DFT results

AuScS2 [R3m] was studied in r2SCAN, where its theoretical density equals 6.178 g/cm^3, its avg. NN distance rNN equals 2.457 Å, its cell length a equals 3.737 Å, its unit-cell edge length c equals 20.41 Å and its average Au-site bond length (4 nearest neighbors) equals 2.607 Å.
Within r2SCAN, InY2S [R-3m] is found to have a theoretical density of 5.381 g/cm^3, an avg. NN distance rNN of 2.859 Å, a cell length a of 3.848 Å, a unit-cell edge length c of 23.43 Å and an average Y-site bond length (3 nearest neighbors) of 2.749 Å.
V3CN2 [Ima2] was studied in r2SCAN, where its theoretical density equals 5.690 g/cm^3, its avg. NN distance rNN equals 1.928 Å, its cell length a equals 5.388 Å, its unit cell dimension b equals 8.481 Å, its unit-cell edge length c equals 4.927 Å and its avg. 1NN shell distance (V site) equals 2.007 Å.
Within r2SCAN, La2Cu2Sb2N [I4/mmm] is found to have a theoretical density of 6.888 g/cm^3, an avg. NN distance rNN of 2.474 Å, a cell length a of 4.530 Å, a unit-cell edge length c of 15.57 Å and an average Cu-site bond length (2 nearest neighbors) of 2.265 Å.